Calculated properties

formula; space group; functional; result
NaTl2InBr4; P2/m; r2SCAN+rVV10 shifted to the HSE06 gap; "calculated onset above band gap 0.13 eV; onset of direct absorption at 10 per μm 3.14 eV; direct absorption at 589 nm 1.5 per μm; efficiency of an ideal solar cell 0.5 μm thick by direct absorption 19.6 %"
tetragonal GaPd₂SbTi₂; I4̄2d; r2SCAN shifted to the HSE06 gap; "calculated onset above band gap 0.31 eV; onset of direct absorption at 10 per μm 1.48 eV; direct absorption at 589 nm 75 per μm; efficiency of an ideal solar cell 0.5 μm thick by direct absorption 21.0 %"
triclinic IrO₆Sr₂Zn; P1̄; r2SCAN shifted to the HSE06 gap; "calculated onset above band gap 0.38 eV; onset of direct absorption at 10 per μm 2.38 eV; direct absorption at 589 nm 0.93 per μm; efficiency of an ideal solar cell 0.5 μm thick by direct absorption 15.9 %"
LiTlPaTe3; P21/m; r2SCAN+rVV10 shifted to the HSE06 gap; "calculated onset above band gap 0.30 eV; onset of direct absorption at 10 per μm 3.54 eV; direct absorption at 589 nm 0.00 per μm; efficiency of an ideal solar cell 0.5 μm thick by direct absorption 12.3 %"
tetragonal OPoRa₂; P4/nmm; r2SCAN+rVV10 shifted to the HSE06 gap; "calculated onset above band gap 0.15 eV; onset of direct absorption at 10 per μm 3.19 eV; direct absorption at 589 nm 0.00 per μm; efficiency of an ideal solar cell 0.5 μm thick by direct absorption 10.0 %"
rhombohedral CaMoO₁₂P₃Ti; R3c; r2SCAN+U shifted to the HSE06 gap; "calculated onset above band gap 0.02 eV; onset of direct absorption at 10 per μm 1.56 eV; direct absorption at 589 nm 2.3 per μm; efficiency of an ideal solar cell 0.5 μm thick by direct absorption 16.8 %"
monoclinic AgNa₂O₄Pd; P2/m; r2SCAN shifted to the HSE06 gap; "calculated onset above band gap 0.09 eV; onset of direct absorption at 10 per μm 2.05 eV"
V2O3; C2/c; r2SCAN+U shifted to the HSE06 gap; "calculated onset above band gap 0.09 eV; onset of direct absorption at 10 per μm 2.53 eV; direct absorption at 589 nm 0.00 per μm; efficiency of an ideal solar cell 0.5 μm thick by direct absorption 17.5 %"